Simulation summary

formula, system, functional, remark, result
amorphous In-Ga-Zn oxide (In:Ga:Zn = 1:2:1), "Zn atom (bonded to 4 O at 1.93 to 2.02 Å), defect-free, quenched sample 6", HSE06 on r2SCAN geometries, such values missed their lab check; a learned potential made the glass, ⁶⁷Zn NQCC (C_Q) -14.0 MHz
amorphous indium zinc oxide with an atomic In:Zn ratio of 1:3, "Zn atom (bonded to 4 O; 3.06 Å from the defect) at interstitial H (charge -1; as H on metal; nearest metals Zn at 1.6 Å, Zn at 1.7 Å, Zn at 2.8 Å, Zn at 3.1 Å and Zn at 3.2 Å)", DFT-r2SCAN, such values missed their lab check; a learned potential made the glass; usually not the lowest form at this charge; includes a lasting rearrangement of the glass, ⁶⁷Zn NQCC (C_Q) 24.5 MHz; EFG asymmetry parameter η 0.49
amorphous In-Ga-Zn oxide (In:Ga:Zn = 2:1:2), "Zn atom (bonded to 4 O; 2.36 Å from the defect) at two interstitial H from a split H2 (charge 0; as one H on metal and a hydroxyl; the metals nearest to either H are In at 1.9 Å, Zn at 2.4 Å, Zn at 2.4 Å, Zn at 2.5 Å and Zn at 2.5 Å)", HSE06 on r2SCAN geometries, such values missed their lab check; a learned potential made the glass, ⁶⁷Zn NQCC (C_Q) -13.2 MHz
amorphous oxide with a metal composition of In:Ga:Zn = 1:3:6, "Zn atom (bonded to 4 O; 3.63 Å from the defect) at an O vacancy (charge 0; the missing O was bonded to 4 Zn; nearest metals Zn at 1.6 Å, Zn at 1.8 Å, Zn at 1.8 Å, Zn at 2.9 Å and Zn at 3.1 Å)", LAK on r2SCAN geometries, such values missed their lab check; a learned potential made the glass, ⁶⁷Zn NQCC (C_Q) -28.1 MHz
amorphous Ga-Zn oxide (Ga:Zn = 1:5), "Zn atom (bonded to 4 O; 2.88 Å from the defect) at interstitial H (charge +1; as a hydroxyl; nearest metals Zn at 2.4 Å, Zn at 2.5 Å, Zn at 2.5 Å, Zn at 2.6 Å and Zn at 2.6 Å)", LAK on r2SCAN geometries, such values missed their lab check; a learned potential made the glass, ⁶⁷Zn NQCC (C_Q) 15.1 MHz
amorphous gallium zinc oxide with an atomic Ga:Zn ratio of 1:2, "Zn atom (neighbours O at 1.93, 2.00 and 2.01 Å; H at 1.59 Å; nearest metal Zn at 2.74 Å; 1.59 Å from the defect) at an O vacancy holding one H (charge -1; as H on metal; the missing O was bonded to 1 Ga and 3 Zn; nearest metals Ga at 1.7 Å, Zn at 1.9 Å, Zn at 2.1 Å, Zn at 2.3 Å and Ga at 3.5 Å)", LAK on r2SCAN geometries, "such values missed their lab check; a learned potential made the glass; metals trap two of the electrons, and in HSE06 such forms are almost never as stable as charge +1", ⁶⁷Zn NQCC (C_Q) -12.0 MHz; EFG asymmetry parameter η 0.43
amorphous indium zinc oxide with an atomic In:Zn ratio of 1:2, "Zn atom (bonded to 4 O; 2.38 Å from the defect) at interstitial H (charge +1; as a hydroxyl; nearest metals Zn at 2.3 Å, Zn at 2.4 Å, Zn at 2.6 Å, Zn at 2.6 Å and Zn at 2.6 Å)", LAK on r2SCAN geometries, "such values missed their lab check; a learned potential made the glass; the sign means little, as η is near 1", ⁶⁷Zn NQCC (C_Q) 15.6 MHz
amorphous In-Zn oxide (In:Zn = 1:5), "Zn atom (bonded to 4 O; 2.72 Å from the defect) at an O vacancy holding two H (charge +2; as one H on metal and a hydroxyl; the missing O was bonded to 4 Zn; nearest metals Zn at 1.9 Å, Zn at 2.0 Å, Zn at 2.2 Å, Zn at 2.4 Å and Zn at 2.7 Å)", DFT-r2SCAN, such values missed their lab check; a learned potential made the glass, ⁶⁷Zn NQCC (C_Q) 9.5 MHz; EFG asymmetry parameter η 0.59
amorphous oxide with a metal composition of In:Ga:Zn = 1:1:4, "Zn atom (bonded to 4 O at 1.97 to 2.01 Å), pristine, quenched model 5", DFT-r2SCAN, such values missed their lab check; a learned potential made the glass, ⁶⁷Zn NQCC (C_Q) -11.1 MHz; EFG asymmetry parameter η 0.78
amorphous oxide with a metal composition of In:Ga:Zn = 2:1:3, "Zn atom (bonded to 4 O; 3.67 Å from the defect) at an O vacancy holding one H (charge +1; as H on metal; the missing O was bonded to 1 In, 1 Ga and 2 Zn; nearest metals Zn at 1.8 Å, Zn at 1.9 Å, In at 2.2 Å, Ga at 2.3 Å and Zn at 3.4 Å)", LAK on r2SCAN geometries, such values missed their lab check; a learned potential made the glass, ⁶⁷Zn NQCC (C_Q) -29.8 MHz
amorphous gallium zinc oxide with an atomic Ga:Zn ratio of 1:1, "Zn atom (bonded to 4 O at 1.89 to 2.14 Å), pristine, quenched model 3", HSE06 on r2SCAN geometries, such values missed their lab check; a learned potential made the glass, ⁶⁷Zn NQCC (C_Q) 18.5 MHz
amorphous oxide with a metal composition of In:Ga:Zn = 5:1:6, "Zn atom (bonded to 4 O; 3.48 Å from the defect) at an O vacancy holding two H (charge 0; as one H on metal and a hydroxyl; the missing O was bonded to 2 In and 1 Ga; nearest metals Ga at 1.9 Å, In at 2.3 Å, In at 2.5 Å, Zn at 3.2 Å and Zn at 3.8 Å)", DFT-r2SCAN, such values missed their lab check; a learned potential made the glass; it may ionize in a larger cell, ⁶⁷Zn NQCC (C_Q) 22.0 MHz; EFG asymmetry parameter η 0.76
amorphous oxide with a metal composition of In:Ga:Zn = 3:1:1, "Zn atom (bonded to 4 O at 1.93 to 2.01 Å), pristine, quenched model 7", HSE06 on r2SCAN geometries, such values missed their lab check; a learned potential made the glass, ⁶⁷Zn NQCC (C_Q) 13.7 MHz
amorphous gallium zinc oxide with an atomic Ga:Zn ratio of 2:1, "Zn atom (bonded to 4 O; 3.37 Å from the defect) at an O vacancy with two H 3.4 and 5.8 Å away (charge +2; as one H on metal and a hydroxyl; the missing O was bonded to 2 Ga and 1 Zn; the metals nearest to the vacant site are Ga at 1.7 Å, Ga at 2.0 Å, Zn at 2.2 Å, Ga at 3.3 Å and Zn at 3.4 Å)", HSE06 on r2SCAN geometries, such values missed their lab check; a learned potential made the glass; includes a lasting rearrangement of the glass, ⁶⁷Zn NQCC (C_Q) -25.4 MHz
amorphous InGaZnO4 (cooled at 3 K/ps), "Zn atom (bonded to 4 O; 2.37 Å from the defect) at interstitial H (charge -1; as a hydroxyl; nearest metals Ga at 2.3 Å, Zn at 2.4 Å, Zn at 2.5 Å, Zn at 2.6 Å and In at 2.6 Å)", HSE06 on r2SCAN geometries, "such values missed their lab check; a learned potential made the glass; it may ionize in a larger cell; metals trap two of the electrons, and in HSE06 such forms are almost never as stable as charge +1", ⁶⁷Zn NQCC (C_Q) -11.9 MHz
amorphous In-Ga-Zn oxide (In:Ga:Zn = 1:1:2), "Zn atom (bonded to 4 O; 3.48 Å from the defect) at an O vacancy holding one H (charge -1; as H on metal; the missing O was bonded to 1 Ga and 2 Zn; nearest metals Zn at 1.6 Å, Ga at 1.7 Å, Zn at 2.1 Å, Zn at 3.2 Å and Ga at 3.3 Å)", DFT-r2SCAN, "such values missed their lab check; a learned potential made the glass; it may ionize in a larger cell; metals trap two of the electrons, and in HSE06 such forms are almost never as stable as charge +1", ⁶⁷Zn NQCC (C_Q) 13.8 MHz; EFG asymmetry parameter η 0.82
amorphous In-Ga-Zn oxide (In:Ga:Zn = 4:1:1), "Zn atom (bonded to 4 O; 3.59 Å from the defect) at an O vacancy with one H 3.7 Å away (charge -1; as H on metal; the missing O was bonded to 4 In; the metals nearest to the vacant site are Ga at 1.7 Å, In at 1.7 Å, In at 1.8 Å, In at 3.2 Å and Zn at 3.6 Å)", LAK on r2SCAN geometries, "such values missed their lab check; a learned potential made the glass; it may ionize in a larger cell; metals trap two of the electrons, and in HSE06 such forms are almost never as stable as charge +1", ⁶⁷Zn NQCC (C_Q) -36.4 MHz
amorphous indium zinc oxide with an atomic In:Zn ratio of 1:1, "Zn atom (bonded to 4 O; 3.83 Å from the defect) at interstitial H (charge +1; as a hydroxyl; nearest metals In at 2.6 Å, In at 2.6 Å, In at 2.8 Å, Zn at 2.9 Å and Zn at 3.1 Å)", DFT-r2SCAN, such values missed their lab check; a learned potential made the glass, ⁶⁷Zn NQCC (C_Q) 34.0 MHz; EFG asymmetry parameter η 0.33
amorphous oxide with a metal composition of In:Ga:Zn = 5:1:3, "Zn atom (bonded to 5 O; to 4 O without the defect; 3.18 Å from the defect) at interstitial H (charge -1; as a hydroxyl; nearest metals Zn at 2.5 Å, Zn at 2.8 Å, In at 2.8 Å, In at 2.8 Å and Zn at 2.8 Å)", DFT-r2SCAN, "such values missed their lab check; a learned potential made the glass; it may ionize in a larger cell; metals trap two of the electrons, and in HSE06 such forms are almost never as stable as charge +1; includes a lasting rearrangement of the glass; the sign means little, as η is near 1", ⁶⁷Zn NQCC (C_Q) -23.3 MHz; EFG asymmetry parameter η 1
amorphous In-Zn oxide (In:Zn = 2:1), "Zn atom (bonded to 3 O; to 4 O without the defect; 2.95 Å from the defect) at interstitial H (charge -1; as a hydroxyl; nearest metals Zn at 2.5 Å, Zn at 2.6 Å, In at 2.7 Å, In at 2.8 Å and In at 2.9 Å)", LAK on r2SCAN geometries, "such values missed their lab check; a learned potential made the glass; metals trap two of the electrons, and in HSE06 such forms are almost never as stable as charge +1; includes a lasting rearrangement of the glass", ⁶⁷Zn NQCC (C_Q) 49.2 MHz
amorphous oxide with a metal composition of In:Ga:Zn = 1:4:1, "Zn atom (bonded to 4 O; 3.22 Å from the defect) at an O vacancy holding two H (charge +2; as one H on metal and a hydroxyl; the missing O was bonded to 2 Ga and 1 Zn; nearest metals Ga at 1.9 Å, Ga at 2.2 Å, Zn at 2.6 Å, Ga at 3.0 Å and Ga at 3.6 Å)", DFT-r2SCAN, "such values missed their lab check; a learned potential made the glass; the sign means little, as η is near 1", ⁶⁷Zn NQCC (C_Q) 18.8 MHz; EFG asymmetry parameter η 0.96